Simulation summary

compound, case, theory, remark, result
"adsorbed cyclo[CH(SiI3)CHCHCHCH] → adsorbed cyclopentadienyl + adsorbed SiI3 on TiSi2(131) in the C54 structure, Si/Ti-terminated, axes a < b < c", -, optB88-vdW//rev-vdW-DF2, not checked against measurements, "surface reaction energy ΔE, each adsorbate in its own cell -2.44 eV"
Ta(CH3)3(NH)Cl2(ads) → Ta(CH3)2(NH)Cl2(ads) + CH3(ads) on ε-TaN(10-11) (N termination), -, RPBE//rev-vdW-DF2, this method puts whole depositions too far uphill, "surface reaction energy ΔE, each adsorbate in its own cell -1.92 eV"
reaction AlH* → Al* + H* on Al/Cu-terminated η2-CuAl(001) (axes b < c < a), -, RPBE//rev-vdW-DF2, this method puts whole depositions too far uphill, "surface reaction energy ΔE, each adsorbate in its own cell 0.15 eV"
reaction Ni(Me-amd)2* + O* → Ni(CH3NC(CH3)NCH2)(Me-amd)* + OH* on Ni(111), "Me-amd: N,N'-dimethylacetamidinate", RPBE//rev-vdW-DF2, this method puts whole depositions too far uphill, "surface reaction energy ΔE, each adsorbate in its own cell 0.13 eV"
transfer of hfac from adsorbed Rh(hfac)(CO)2 to the Rh(100) surface to leave adsorbed Rh(CO)2, hfac: hexafluoroacetylacetonate, r²SCAN+rVV10//rev-vdW-DF2, this method puts whole depositions too far uphill, "surface reaction energy ΔE, each adsorbate in its own cell 0.18 eV"
non-crystalline Si4O5N2, "reaction Si-O + HCl → Si-Cl + H-O of one molecule with one Si-O bond, for one representative 1.64 Å Si–O bond, attacked Si coordinated by 3 O and 1 N, leaving O by 2 Si, Si–O–Si angle 117°", PBE0-D3(BJ) on r²SCAN+rVV10 geometries, the same calculation in r2SCAN+rVV10 missed its lab check on reaction energies; a learned potential made the glass, E(product) − E(empty glass) − E(free molecule) 1.19 eV
"(OH + H)/GaN(10-10) (1 OH per top Ga site, 1 H per top N site)", "etch step *NH + HI(g) → I (on 1 Ga) + *NH-H (HI splitting its H-I bond), A_cell = 0.99 nm²", r²SCAN+rVV10, not checked against measurements, E(product) − E(separated reactants) 0.84 eV
the reaction Ru(cyclo[CCHCHCHCH])* → Ru* + cyclo[CCHCHCHCH]* on Ru/Si-terminated CsCl-type RuSi(110) precovered with 14.4 Si per nm², 0.97 nm² cell, optB88-vdW//rev-vdW-DF2, "this method puts whole depositions too far uphill; the surface itself rearranges; the layer rearranges into a higher form than its reference, and a lower one may exist; an adsorbed state may be short-lived", "surface reaction energy ΔE, each adsorbate in its own cell 0.04 eV"
Si40O70 model of amorphous SiOₓ with x = 1.75, "reaction Si-O + HCl → Si-Cl + H-O of one molecule with one Si-O bond, 3 typical bonds, averaged", r²SCAN on r²SCAN+rVV10 geometries, the same calculation in r2SCAN+rVV10 missed its lab check on reaction energies; the glass is a bond-switching model, E(product) − E(empty glass) − E(free molecule) 1.29 eV
"SiH4* → SiH3* + H*, Ni/Si-terminated NiSi(111), 1.3 iPr-amd nm⁻² precoverage", "1.54 nm² cell, iPr-amd: N,N'-diisopropylacetamidinate", rev-vdW-DF2, not checked against measurements; an adsorbed state may be short-lived, "surface reaction energy ΔE, each adsorbate in its own cell -1.00 eV"
decomposition of surface-bound N2H4 to surface-bound NH2NH and H on Ir(211) with 9.1 coadsorbed NH per nm², slab cell with a surface area of 1.09 nm², rev-vdW-DF2, "not checked against measurements; the layer rearranges into a higher form than its reference, and a lower one may exist", "surface reaction energy ΔE, each adsorbate in its own cell 0.39 eV"
amorphous SiO2 with 4.1 OH per nm², "etch step (*O)SiF3 + HF(g) + NH3(g) → *OH + NH3(g) + SiF4(g) (HF breaking the last Si-O back bond, with NH3 as the proton's relay; once the site has reacted with 2 HF), at a site where one Si atom starts bonded to F at 1.57, F at 1.57, F at 1.57, O at 1.59 Å, 1.45 nm² cell", r²SCAN+rVV10, "not checked against measurements; a structure isn't fully relaxed; one patch of a glass that a learned potential made; one site of one small amorphous model; the surface is metastable, as it has a lower form", "reaction energy from the separated reactants to the separated products -0.03 eV; reaction energy from the separated reactants to the separated products, at the best site found -0.13 eV; reaction energy from the separated reactants to the adsorbed products, before desorption -1.06 eV"
amorphous GeSe2, "reaction Ge-Se + HCl → Ge-Cl + H-Se of one molecule with one Ge-Se bond, at one 2.5 Å bond picked for a low transition state, with the attacked Ge bonded to 3 Se, and the leaving Se to 2 Ge at an angle of 93° to the bond", r²SCAN on r²SCAN+rVV10 geometries, the same calculation in r2SCAN+rVV10 missed its lab check on reaction energies; a learned potential made the glass, E(product) − E(empty glass) − E(free molecule) 0.23 eV
the reaction Pt(CH2CHCH2)* + O* → Pt* + CH2CH(CH2)O* on Pt(111), -, RPBE//rev-vdW-DF2, this method puts whole depositions too far uphill, "surface reaction energy ΔE, each adsorbate in its own cell 0.72 eV"
reaction Hf(N(CH3)2)4* → Hf(N(CH3)2)3* + N(CH3)2* on Si-terminated HfSi(210) (axes b < c < a), -, RPBE//rev-vdW-DF2, this method puts whole depositions too far uphill, "surface reaction energy ΔE, each adsorbate in its own cell -1.03 eV"
the reaction Sc(Me-amd)3* → Sc(Me-amd)2* + Me-amd* on Sc/Si-terminated ScSi(010) (axes c < a < b), "Me-amd: N,N'-dimethylacetamidinate", RPBE//rev-vdW-DF2, this method puts whole depositions too far uphill, "surface reaction energy ΔE, each adsorbate in its own cell -1.05 eV"
reaction Mo(N(CH3)2)4(NH)* + H* → Mo(N(CH3)2)3(NH)* + HN(CH3)2* on Mo/N-terminated β-Mo2N(001), -, optB88-vdW//rev-vdW-DF2, this method puts whole depositions too far uphill, "surface reaction energy ΔE, each adsorbate in its own cell -1.00 eV"
InF3(01-12) surface, "ligand transfer F* + AlCl(CH3)2 → CH3* + AlFCl(CH3), which hands CH3 to a top In atom (originally bonded to 6 F; already with 2 CH3 in place of as many F), 1.17 nm² slab cell", r²SCAN+rVV10, not checked against measurements; other bonds change too, "reaction energy from the separated reactants to the separated products 0.26 eV; reaction energy from the separated reactants to the adsorbed products, before desorption -2.80 eV; desorption energy of the product molecule 3.06 eV"
H/Ge(111) at a coverage of one H on every top-layer Ge atom, "etch step (*Ge)3GeH + I(g) → (*Ge)3Ge• + HI(g) (I• taking H), A_cell = 1.25 nm²", HSE06-D3(BJ)//r²SCAN+rVV10, not checked against measurements; without the halogen atom's spin-orbit coupling, reaction energy from separated reactants to separated products -0.25 eV
F/Si(111) at a coverage of one F on every top-layer Si atom, "etch step Cl2(g) → Cl (on a further Si) + Cl (on a further Si), with the surface's Si-Si and Si-Si parted, and Si-F formed (the first reaction of Cl2 near the Si-Si back bond of (*Si)SiF3; once the site has reacted with 2 F2), A_cell = 1.15 nm²", r²SCAN+rVV10, "not checked against measurements; a ligand bridges two atoms, which the equation doesn't show; an adsorbed atom starts beneath the surface", E(product) − E(separated reactants) -0.61 eV
bare GaSb(110), "etch step Br2(g) → 2 Br (each on 1 Ga) (Br2 breaking its Br-Br bond), 1.58 nm² cell", r²SCAN+rVV10, not checked against measurements, E(product) − E(separated reactants) -2.88 eV
non-crystalline La2Hf2O7, "reaction La-O + NH3 → La-NH2 + H-O of one molecule with one La-O bond, 3 typical bonds, averaged", rev-vdW-DF2 on r²SCAN+rVV10 geometries, the same calculation in r2SCAN+rVV10 missed its lab check on reaction energies; a learned potential made the glass; the search is unsure in glasses with a metal; at some sites the attacked bond doesn't fully break; at some sites it includes a lasting rearrangement of the glass; at some sites the energy may include a settling of the glass, E(product) − E(empty glass) − E(free molecule) 1.26 eV
reaction Zr(CH3CH(CH2)CH3)CpCl2* → Zr(CH3C(CH2)CH3)CpCl2* + H* on Al-terminated D023-ZrAl3(110), -, RPBE//rev-vdW-DF2, this method puts whole depositions too far uphill; a bond is so stretched that an adsorbate may be little more than its pieces, "surface reaction energy ΔE, each adsorbate in its own cell 0.45 eV"
reaction of adsorbed NH2 with adsorbed O to form adsorbed NH and adsorbed OH on the Si-terminated (110) facet of Mo5Si3, -, r²SCAN+rVV10//rev-vdW-DF2, not checked against measurements, "surface reaction energy ΔE, each adsorbate in its own cell 0.52 eV"
the reaction Ni(CO)4* → Ni(CO)3* + CO* on Si-terminated NiSi2(111) precovered with 15.6 Ni per nm², 1.15 nm² cell, RPBE//rev-vdW-DF2, this method puts whole depositions too far uphill; an adsorbed state may be short-lived; it may split as it lands, "surface reaction energy ΔE, each adsorbate in its own cell -2.57 eV"
surface reaction NH3(ads) + I(ads) → NH2(ads) + HI(ads) on Co/Si-terminated CoSi2(110), -, optB88-vdW//rev-vdW-DF2, not checked against measurements, "surface reaction energy ΔE, each adsorbate in its own cell 0.93 eV"
splitting of surface-bound Al(N(CH3)2) into Al and N(CH3)2 adsorbates on a Ni2Al3(10-11) slab terminated by a layer of aluminum, -, RPBE//rev-vdW-DF2, this method puts whole depositions too far uphill, "surface reaction energy ΔE, each adsorbate in its own cell -0.66 eV"
the reaction Si3H8* + I* → SiH3SiH2SiH2* + HI* on Si-terminated hexagonal MoSi2(10-11), -, r²SCAN+rVV10//rev-vdW-DF2, not checked against measurements; the surface itself rearranges; a bond is so stretched that an adsorbate may be little more than its pieces, "surface reaction energy ΔE, each adsorbate in its own cell 0.44 eV"
reaction MoH2Cp2* + H* → MoH2(Cp)* + CpH* on Mo(111), -, optB88-vdW//rev-vdW-DF2, "this method puts whole depositions too far uphill; an adsorbate's ring lies on the surface, and has nearly left its metal", "surface reaction energy ΔE, each adsorbate in its own cell 0.07 eV"
amorphous Hf2Si2O5N2, "reaction Si-O + NH3 → Si-NH2 + H-O of one molecule with one Si-O bond, at one 1.6 Å bond picked as typical, with the attacked Si bonded to 2 O and 2 N, and the leaving O to 1 Si and 2 Hf at angles of 94° and 154° to the bond", r²SCAN on r²SCAN+rVV10 geometries, the same calculation in r2SCAN+rVV10 missed its lab check on reaction energies; a learned potential made the glass; other bonds change too; the search is unsure in glasses with a metal, E(product) − E(empty glass) − E(free molecule) 1.17 eV
"Si0.5Ge0.5(100)-(2×1), with one Cl on each dimer atom", "etch step (*Si)GeCl3 → *SiCl + GeCl2(g) (GeCl2 leaving; once the site has reacted with 2 Cl2), at the Ge that starts bonded to Cl at 2.18, Cl at 2.18, Cl at 2.20, Cl at 2.77 and Si at 2.53 Å, whose 2.18 Å bond breaks, whose 2.53 Å bond breaks, 1.22 nm² cell", HSE06-D3(BJ)//r²SCAN+rVV10 with a ωB97M-V cluster correction, r2SCAN+rVV10 missed its lab check on desorption; includes the strain of a crowded layer; may include the relief of strain in an etched pit; one random arrangement of the alloy; other bonds change too, ΔE_rxn (to separated products) -0.54 eV; desorption energy E_des of the volatile product 0.15 eV
the reaction SiH4* + Cl* → SiH3* + HCl* on Si-terminated TaSi2(10-12) precovered with 9.2 Cl per nm², 1.53 nm² cell, r²SCAN+rVV10//rev-vdW-DF2, "not checked against measurements; the surface itself rearranges; an adsorbed state may be short-lived; the layer rearranges into a higher form than its reference, and a lower one may exist; the layer has a lower arrangement that the search missed; may include a further rebuilding of the surface; the layer is metastable", "surface reaction energy ΔE, each adsorbate in its own cell 0.67 eV"